At the CCSD(T)//ωB97X-D3(BJ) level, gaseous FeI3 (name: iron triiodide) (remark: not checked against measurements) shows a first vertical ionization energy of 9.15 eV, an adiabatic ionization potential with rearrangement of the cation of 9.12 eV and an adiabatic electron affinity of 4.07 eV. At the ωB97M-V//ωB97X-D3(BJ) level, gaseous MnCl2 (name: manganese dichloride) (remark: not checked against measurements; spin-contaminated) shows a first vertical ionization energy of 11.05 eV. At the r²SCAN-D4//ωB97X-D3(BJ) level, gaseous InH(NH3) (name: amminehydridoindium) (remark: not checked against measurements) shows a first vertical ionization energy of 7.00 eV, an adiabatic IE of 6.79 eV, an adiabatic electron affinity (AEA) with the anion as a loose complex of fragments of 0.23 eV and a VDE of the anion (dissociated into weakly bound fragments) of 0.55 eV. At the B2GP-PLYP-D3(BJ)//ωB97X-D3(BJ) level, gaseous NbCl4 (name: niobium tetrachloride) (remark: not checked against measurements) shows a first vertical ionization energy of 7.80 eV, an adiabatic IE of 7.62 eV, a vertical electron affinity (VEA) of 2.06 eV, an adiabatic electron affinity of 2.50 eV and a VDE of the anion of 2.85 eV. According to PBE0-D3(BJ)//ωB97X-D3(BJ), gaseous Sb(vinyl)3 (name: trivinylantimony) (remark: not checked against measurements) has a first vertical ionization energy of 8.31 eV and an adiabatic ionization potential with rearrangement of the cation of 6.37 eV. At the B2GP-PLYP-D3(BJ)//ωB97X-D3(BJ) level, gaseous BH2(iPr) (name: isopropylborane) shows a first vertical ionization energy of 10.73 eV and an adiabatic IE of 9.53 eV. According to r²SCAN-D4//ωB97X-D3(BJ), gaseous GaMe2(tBu) (name: (tert-butyl)dimethylgallium) (remark: this method's mean absolute error is over its lab check's limit) has a first vertical ionization energy of 8.09 eV. According to ωB97M-V//ωB97X-D3(BJ), gaseous V(NEtMe)4 (name: tetrakis(ethylmethylamido)vanadium) (remark: not checked against measurements) has a first vertical ionization energy of 6.76 eV, an adiabatic IE of 5.93 eV, an adiabatic electron affinity of 0.77 eV and a VDE of the anion of 1.30 eV. According to CCSD(T)//ωB97X-D3(BJ), gaseous V(O)H (name: hydridooxovanadium) (remark: not checked against measurements) has a first vertical ionization energy of 8.39 eV, an adiabatic IE of 8.03 eV, a vertical electron affinity (VEA) of 1.12 eV, an adiabatic electron affinity of 1.24 eV and a VDE of the anion of 1.28 eV. According to B2GP-PLYP-D3(BJ)//ωB97X-D3(BJ), gaseous n-C4H10 (name: butane) (remark: an electronic state is unsure) has a first vertical ionization energy of 11.39 eV. At the PBE0-D3(BJ)//ωB97X-D3(BJ) level, gaseous SbH2(NHMe) (name: dihydrido(methylamido)antimony) (remark: not checked against measurements) shows a first vertical ionization energy of 8.74 eV and an adiabatic IE of 7.91 eV. According to PBE0-D3(BJ)//ωB97X-D3(BJ), gaseous Si(OtBu)2 (name: bis(tert-butoxo)silicon) (remark: not checked against measurements) has a first vertical ionization energy of 8.28 eV and an adiabatic IE of 7.71 eV. According to B2GP-PLYP-D3(BJ)//ωB97X-D3(BJ), gaseous TiCl3(OH) (name: trichloro(hydroxo)titanium) (remark: not checked against measurements) has a first vertical ionization energy of 11.43 eV, an adiabatic IE of 10.92 eV, a vertical electron affinity (VEA) of 1.55 eV, an adiabatic electron affinity of 2.20 eV and a VDE of the anion of 2.72 eV. According to B2GP-PLYP-D3(BJ)//ωB97X-D3(BJ), gaseous ZnF2 (name: zinc difluoride) has a first vertical ionization energy of 13.75 eV. At the PBE0-D3(BJ)//ωB97X-D3(BJ) level, gaseous RuH2(CO)2 (name: dicarbonyldihydridoruthenium) (remark: not checked against measurements) shows a first vertical ionization energy of 8.70 eV, an adiabatic ionization potential with rearrangement of the cation of 8.16 eV, a vertical electron affinity (VEA) of 0.91 eV, an adiabatic electron affinity of 1.50 eV and a VDE of the anion of 3.50 eV. According to ωB97M-V//ωB97X-D3(BJ), gaseous SeO (name: selenium monoxide) (remark: not checked against measurements) has a first vertical ionization energy of 10.10 eV, an adiabatic IE of 9.99 eV, a vertical electron affinity (VEA) of 1.30 eV and a VDE of the anion of 1.57 eV.